First-principles data

formula & symmetry & case & theory & remark & result \\
\hline
beta-trisilicon tetranitride & P6_3/m & Hf replacing Si (Hf_Si) & DD-RSH-CAM & spin-orbit coupling matters here, and is left out; less sure for a partly filled d or f shell & transition level above valence band (0/-1) 5.42 eV; transition level below conduction band (0/-1) 1.46 eV; transition level above valence band (-1/-2) 5.76 eV; transition level below conduction band (-1/-2) 1.13 eV \\
B-tantalum(V) oxide & - & Ru in an interstitial position (Ru_i) & HSE06 hybrid DFT & a lower state may be missing; less sure for a partly filled d or f shell; the host's gap is unsure; this method missed its lab check & transition level above valence band (+2/0) 4.16 eV; transition level below conduction band (+2/0) 0.60 eV \\
baddeleyite (zirconium oxide) & - & H–F complex (H_i–F_i), lowest-energy structure taken separately for each charge & HSE06 hybrid DFT & the pair may not be bound; not checked against measurements & transition level above valence band (0/-2) 4.39 eV; pressure coefficient of the transition level's height above the valence band (0/-2) 1 meV/GPa; pressure coefficient of the transition level's depth below the conduction band (0/-2) -4 meV/GPa \\
bixbyite indium sesquioxide & - & Pd in an interstitial position (Pd_i) & HSE06 hybrid DFT & a lower state may be missing; less sure for a partly filled d or f shell; the host's gap may be too narrow; this method missed its lab check & transition level above valence band (+1/0) 2.53 eV; transition level below conduction band (+1/0) 0.08 eV \\
Sn_S in free-standing monolayer 1T-SnS2 & - & - & dielectric-dependent range-separated hybrid r²SCAN & such values missed their lab check & transition level above valence band (0/-1) 3.05 eV; transition level below conduction band (0/-1) 0.54 eV; transition level relative to the vacuum level (0/-1) -4.98 eV; transition level above valence band (-1/-2) 3.48 eV; transition level below conduction band (-1/-2) 0.11 eV; transition level relative to the vacuum level (-1/-2) -4.55 eV \\
α-tellurium(IV) oxide & - & Nb replacing Te (Nb_Te) & HSE06 hybrid DFT & less sure for a partly filled d or f shell; the host's gap may be too narrow; this method missed its lab check & transition level above valence band (+1/-1) 2.60 eV; transition level below conduction band (+1/-1) 1.61 eV \\
gallium(III) phosphide & - & N in an interstitial position (N_i) & G₀W₀@r²SCAN + r²SCAN relaxation energies & a lower state may be missing; not converged with the cell's size; not checked against measurements & transition level above valence band (+1/0) 0.52 eV; transition level above valence band (0/-1) 1.56 eV \\
cubic BAs & F-43m & Zn on B's site & HSE06 hybrid DFT & may be too deep; not checked against measurements & transition level above valence band (0/-1) 0.39 eV; transition level below conduction band (0/-1) 1.44 eV \\